DFT results

## InGaZnO4 (indium gallium zinc oxide) (P2/m), H_i-F_i associate, Ga and Zn ordered in rows, charge +1, spin 1/2, about C1 symmetry, nucleus: O with 2 Ga at 1.81 to 2.07 Å and 1 Zn at 2.02 Å, 2.25 Å from the atom with the most spin
r2SCAN on HSE06 geometries results
remark: a lower, rearranged state exists; in a test radical the isotropic part was over 25% off the all-electron value
isotropic ¹⁷O hyperfine coupling a: -57.1 MHz
axial ¹⁷O hyperfine coupling b (A∥ = a + 2b): -59.0 MHz

## non-crystalline SiO2 with 4.1 surface OH groups per square nanometer, reaction O-H* + MoOCl4 → O-MoOCl3* + HCl at a full inhibitor layer of bis(dimethylamino)dimethylsilane (bound by SiMe2(NMe2)2 + H* → SiC4H12N* + C2H7N; 2.1 per nm²), less one molecule per cell,, surface cell area 1.45 nm²
HSE06-D3(BJ)//r2SCAN+rVV10 results
remark: not checked against measurements; its electronic state is in doubt; one patch of a glass that a learned potential made; the adsorbed precursor is ionized, so this holds only at about one per cell; the reference layer relaxed to a lower form; the slab has a lower form
activation barrier (from the adsorbed state): 1.07 eV